Simulation summary

- MgCdGe2P4 (I-4), carriers: electrons: HSE06 smallest principal electron effective mass (HSE06) 0.34 m_0, HSE06 conduction-band effective mass in the heavy-mass direction 0.38 m_0, assured m*_DOS,e (HSE06) 0.45 m_0, electron complexity factor (HSE06) 2.9, assured electron complexity factor (HSE06) 1.6, HSE06 minimum direct CB1–CB2 splitting near the CBM 0.04 eV